BaAl<sub>4</sub> (I4/mmm), -0.75% uniaxial strain along [001] by LAK -> density of states N(E) averaged over approximately E<sub>F</sub> ± 0.2 eV 0.244 states/eV per atom
WN (P-6m2), on the lattice of NbN by LAK -> density of states N(E) averaged over approximately E<sub>F</sub> ± 0.2 eV 0.545 states/eV per atom, mean Fermi speed 6.617 10⁵ m/s